First-principles data

WOBr$_{3}$ (tungsten oxytribromide) [P4$_{2}$/mnm, No. 136] / r²SCAN+U+rVV10 / volume per atom 25.4 Å3/atom
Cs$_{3}$AgTe [P3m1, No. 156] / r²SCAN+rVV10 / volume per atom 52.9 Å3/atom
Ra$_{2}$NdBiO$_{6}$ [C2/m, No. 12] / r²SCAN+rVV10 / mass per unit volume 8.75 g cm⁻³ / decomposition energy ΔE$_{d}$ (compound minus competing phases) -107 meV atom⁻¹
HgB2O3F2 [Cmc21] / r²SCAN+rVV10 / volume per atom 10.2 Å3/atom
Mn$_{2}$ReO$_{7}$ [R$\bar{3}$m, No. 166] / r²SCAN / net magnetization 0.00 Bohr magnetons per atom
LuRh(BO3)2 [R-3] / r²SCAN+rVV10 / calculated band gap 2.25 eV
ZrSeS$_{2}$ [Pnma, No. 62] / HSE / calculated lowest direct bandgap 1.97 eV
palmierite-type strontium phosphate / r²SCAN+rVV10 / mass per unit volume 4.59 g cm⁻³ / decomposition energy ΔE$_{d}$ (compound minus competing phases) -63 meV atom⁻¹ / E$_{coh}$ 5.97 eV/atom [measured: density 4.53 g/cm³ (trigonal)]
Cu$_{2}$B$_{2}$S$_{3}$ [C2/m, No. 12], ISPIN = 1 / GGA-PBE / mass per unit volume 3.76 g cm⁻³ / E$_{coh}$ 4.37 eV/atom
HfZrIr2Sn2 [P-6] / r²SCAN / mass per unit volume 12.95 g cm⁻³ / E$_{coh}$ 6.28 eV/atom / density of states at the Fermi energy 0.33 per eV per atom
LiIrB [Fddd, No. 70], ISPIN = 1 / r²SCAN / mass per unit volume 9.49 g cm⁻³ / E$_{coh}$ 5.54 eV/atom / density of states at the Fermi energy 0.09 per eV per atom
KInI$_{4}$ [I$\bar{4}$2m, No. 121] / r²SCAN / net magnetization 0.00 Bohr magnetons per atom
BeSO$_{4}$ (beryllium sulfate) [Cc, No. 9] / HSE / calculated band gap 8.81 eV
alpha-barium pentafluoroaluminate, gap: HSE06, wavelength: 589, thickness: 500 / r²SCAN with independent particles and HSE06's gap, at 589 nm / sub-direct-gap refractive index n(589 nm) 1.48 / birefringence at 589 nm (if below the direct band gap) 0.009
Fe$_{2}$NiBe$_{4}$Si$_{2}$ [I4/mmm, No. 139] / r²SCAN / net magnetization 0.00 Bohr magnetons per atom
MoFeGe$_{3}$ [P$\bar{4}$c2, No. 116] / r²SCAN / mass per unit volume 7.76 g cm⁻³ / decomposition energy ΔE$_{d}$ (compound minus competing phases) 221 meV atom⁻¹ / E$_{coh}$ 4.27 eV/atom / density of states at the Fermi energy 0.29 per eV per atom
Sr$_{14}$(O$_{2}$)$_{15}$ [P$\bar{1}$, No. 2] / r²SCAN / net magnetization 0.00 Bohr magnetons per atom
Zr$_{3}$Cu$_{4}$Si$_{4}$ [Immm, No. 71] / GGA-PBE / bulk elastic modulus 147 GPa
Ca3TlN [Pm-3m] / r²SCAN / volume per atom 23.7 Å3/atom
TaMoTcTe$_{6}$ [P1, No. 1] / HSE / calculated lowest direct bandgap 0.87 eV
CaPd$_{2}$AuSb [P4/nmm, No. 129] / r²SCAN / enthalpy of formation -0.64 eV/atom
CsAg$_{2}$F$_{5}$ [C2/c, No. 15] / r²SCAN / enthalpy of formation -1.77 eV/atom
RhPtCd$_{2}$H$_{2}$ [P4/mmm, No. 123] / r²SCAN / mass per unit volume 11.65 g cm⁻³ / E$_{coh}$ 3.15 eV/atom / density of states at the Fermi energy 0.21 per eV per atom
MnAl$_{2}$Te$_{4}$ [P$\bar{4}$2m, No. 111] / r²SCAN+rVV10 / volume per atom 31.3 Å3/atom
Ra$_{2}$BaI$_{6}$ [P$\bar{3}$m1, No. 164] / r²SCAN+rVV10 / enthalpy of formation -2.04 eV/atom
BaSiP$_{2}$ [I$\bar{4}$2d, No. 122] / r²SCAN+rVV10 / net magnetization 0.00 Bohr magnetons per atom
ThB4 [P4/mbm] / GGA-PBE / net magnetization 0.00 Bohr magnetons per atom
AgBiSeI$_{2}$ [Cmcm, No. 63] / r²SCAN+rVV10 / volume per atom 30.7 Å3/atom
BaAg(CN)$_{3}$ [P2$_{1}$/m, No. 11] / r²SCAN / mass per unit volume 3.57 g cm⁻³ / E$_{coh}$ 5.44 eV/atom
X1-Pr$_{2}$SiO$_{5}$ / r²SCAN (remark: 4f moments left out) / net magnetization 0.00 Bohr magnetons per atom
Na2CoFeO4 [R-3m] / r²SCAN+U / mass per unit volume 4.45 g cm⁻³
LiCuCr$_{2}$O$_{6}$ [R3, No. 146] / r²SCAN / volume per atom 9.3 Å3/atom